Within r2SCAN ΔSCF, a Hf atom (bonded to 6 O at 2.04 to 2.47 Å and 1 H at 2.05 Å; bonded to the added H; 2.9 Å into the monoclinic HfO2(001) from the electrode's outer plane) at interstitial H (1.8 Å into the monoclinic HfO2(001) from the electrode's outer plane) in a stack of monoclinic HfO2(001) between Ti3AlC(001) electrodes (remark: atoms' shifts narrowly missed their lab check; one small model of the interface; the stack's own moments are left out; a final state screened by an electron from the metal, up to 1 eV under the poorly screened one; the oxide's binding energies are probably too high) is found to have a Hf 4f BE shift vs. HfF4(g) (solid from E_F, gas from E_vac) of -8.57 eV. A Hf atom (bonded to 5 O at 2.05 to 2.42 Å and 1 Ti at 3.03 Å; 3.8 Å from the defect's centre; 2.7 Å into the orthorhombic Hf0.5Zr0.5O2 from the electrode's outer plane that the polarization points away from) at F on O's site (1.4 Å outside the electrode's outer plane that the polarization points away from) in a stack of o-phase Hf0.5Zr0.5O2 MIM stack with TiN(111) as both electrodes was studied in r2SCAN ΔSCF (remark: atoms' shifts narrowly missed their lab check; one small model of the interface; atoms move off their sites; the stack's own moments are left out; a final state screened by an electron from the metal, up to 1 eV under the poorly screened one; the oxide's binding energies are probably too high), where its Hf 4f BE shift vs. HfF4(g) (solid from E_F, gas from E_vac) equals -9.17 eV. The mean line of the regular Hf atoms inside the amorphous HfO2 in a stack of HfO2/SiO2 gate stack on Si0.75Ge0.25(001) biaxially strained to Si was studied in r2SCAN ΔSCF on HSE06 geometries (remark: one small model of the interface; the alloy is an ordered stand-in), where its Hf 4f XPS chemical shift relative to the free HfF4 molecule (solid referred to the valence band edge of Si0.75Ge0.25, molecule to the vacuum level) equals -7.76 eV.